Formula	Space group	Theory	Result
NaCo2AuO4	P-6m2	r2SCAN+U	density 8.15 g/cm³; energy above competing phases 29 meV/atom
Cs2Nb3Sn5I	P-6m2	DFT-PBEsol	volume 36 Å³/atom
MgZrIr2	Fm-3m	DFT-PBEsol	phonon-limited resistivity at 300 K along the best direction, with spin-orbit coupling 11.58 μΩ cm; ratio of the highest to the lowest resistivity by direction, with spin-orbit coupling 1; phonon-limited resistivity at 77 K by Ziman's formula, with spin-orbit coupling 2.01 μΩ cm; rise of the phonon-limited resistivity with temperature at 300 K, with spin-orbit coupling 0.358 % per K; Drude lifetime of the electrons at 300 K, with spin-orbit coupling 142.9 fs; plasma energy in PBEsol, with spin-orbit coupling 1.72 eV
LiSr2Sn3	Cmcm	r2SCAN+rVV10	density 4.62 g/cm³; cohesive energy 3.26 eV/atom; states at Fermi level 0.207 per eV per atom